Al2Pt3Ir2P [No. 111] | PBE | magnetic moment: 0.00 μB/atom